Simulation summary

crystal	system	theory	remark	result
aqueous cleavage of the Si-H bond of Si(OSiH3)3-H (a cluster model of silicon's native oxide) by F⁻ with NH4⁺	associative reaction path, 1 M etchant as a preformed complex, 3 added explicit waters	LC-ωPBE-D3(BJ)/SMD//B3LYP-D4	this method missed its lab check; the change with temperature is unreliable; B3LYP-D4 and ωB97M-V disagree, so the saddle may be misplaced	log10 of the Eyring rate per bond in s⁻¹ (80 °C, 1 mol/L of preassociated etchant) -0.9
reaction Si(OH)$_{2}$F-SiH$_{3}$ + H2O (Si-Si cleavage, aqueous, Si cluster model)	associative pathway in pure water, 3 extra explicit H2O	LC-ωPBE-D3(BJ)/SMD//B3LYP-D4	this method missed its lab check; the change with temperature is unreliable	log10 of the Eyring rate per bond in s⁻¹ (80 °C, in pure water) -3.2; log10 of the Eyring rate per bond in s⁻¹ (160 °C, in pure water) -1.8
Ge–Si bond cleavage in Ge(SiH$_{3}$)$_{3}$-SiH$_{3}$ (a cluster model of SiGe) by HF in aqueous solution	extra explicit H2O: 3, etchant: 1 mol/L, pathway: direct, no adduct	r²SCAN-D4/SMD//B3LYP-D4	this method missed its lab check; the change with temperature is unreliable; ωB97M-V's barriers for Ge and SiGe are far above those from measured etch rates	log10 of the Eyring rate per bond in s⁻¹ (80 °C, 1 mol/L of etchant) -17.9
splitting of the Zr–N bond of Zr(OH)$_{3}$-NH$_{2}$ (a molecular model of the oxidised surface of zirconium nitride) on reaction with HF in water	3 additional explicit water molecules, 1 M etchant, pathway in which the metal first binds the incoming group	LC-ωPBE-D3(BJ)/SMD//B3LYP-D4	this method missed its lab check; the change with temperature is unreliable; the metal has fewer neighbors than in many solids, so may react far more easily than its film; the metal may hold too few waters; ωB97M-V's barriers on metals are below measured ones	log10 of the Eyring rate per bond in s⁻¹ (80 °C, 1 mol/L of etchant) 5.3
the aqueous cleavage of the In-N bond of [In(OH)3-NH2]⁻ (a cluster model of InN in an alkali) by H3PO4	3 further explicit waters, etchant at 1 mol/L, a path on which the metal first binds the new group	LC-ωPBE-D3(BJ)/SMD//B3LYP-D4	this method missed its lab check; the change with temperature is unreliable; the metal has fewer neighbors than in many solids, so may react far more easily than its film; the metal may hold too few waters; ωB97M-V's barriers on metals are below measured ones	log10 of the Eyring rate per bond in s⁻¹ (80 °C, 1 mol/L of etchant) 5.4; log10 of the Eyring rate per bond in s⁻¹ (160 °C, 1 mol/L of etchant) 6.9
the aqueous cleavage of the Si-C bond of Si(OH)3-CH2Cl (a cluster model of a low-k film, as made or after a plasma) by HF	3 further explicit waters, etchant at 1 mol/L, associative path	DLPNO-CCSD(T)/CBS//B3LYP-D4 plus ωB97M-V/SMD solvation	this method missed its lab check; the change with temperature is unreliable	log10 of the Eyring rate per bond in s⁻¹ (80 °C, 1 mol/L of etchant) -11.2
aqueous cleavage of the Si-H bond of Si(BH3⁻)(SiH3)(OH)-H (a cluster model of silicon with boron) by HF	3 extra explicit H2O, [etchant] = 1 M, associative pathway	ωB97M-V/C-PCM//B3LYP-D4	this method missed its lab check; the change with temperature is unreliable	log10 of the Eyring rate per bond in s⁻¹ (80 °C, 1 mol/L of etchant) -6.7
the aqueous cleavage of the Si-O bond of Si(OH)3-OAs(OH)2 (a cluster model of arsenic-doped oxide) by OH⁻	3 further explicit waters, etchant at 1 mol/L, associative path	r²SCAN-D4/SMD//B3LYP-D4	this method missed its lab check; the change with temperature is unreliable	log10 of the Eyring rate per bond in s⁻¹ (80 °C, 1 mol/L of etchant) 6.4